Simulation summary

Crystal & Space group & Case & Functional & Heat of formation [eV atom⁻¹] & measured \\
\hline
orthorhombic ScMnBi₂ & Pnnm, No. 58 & - & r²SCAN & -0.39 & - \\
SmIr & Pm-3m & - & r²SCAN & -0.73 & - \\
tetragonal RbOH & I4/m, No. 87 & - & r²SCAN & -1.38 & RbOH (P21/m): formation enthalpy = -98.9 kcal/mol (298 K) \\
monoclinic LiOH·3H₂O & P2₁/m, No. 11 & - & r²SCAN+D4 & -1.21 & - \\
monoclinic CrVF₄ & C2/m, No. 12 & - & r²SCAN & -2.86 & - \\
CuRh2O6 & Pnnm & no spin & r²SCAN & -0.73 & - \\
monoclinic Cs₄AuTlSn₃ & Cc, No. 9 & - & GGA-PBE & -0.32 & - \\
rhombohedral Ta₂AsTe₂ & R3̄m, No. 166 & - & r²SCAN+rVV10 & -0.49 & - \\
cubic Sc₃MgN & Pm3̄m, No. 221 & - & GGA-PBE & -0.80 & - \\
hexagonal SrZnTl & P6₃/mmc, No. 194 & - & r²SCAN & -0.36 & - \\
orthorhombic RbFeF₄ & Pbcn, No. 60 & - & r²SCAN+U & -2.83 & - \\
trigonal TiOF₂ & P3₁21, No. 152 & - & r²SCAN+U & -3.53 & - \\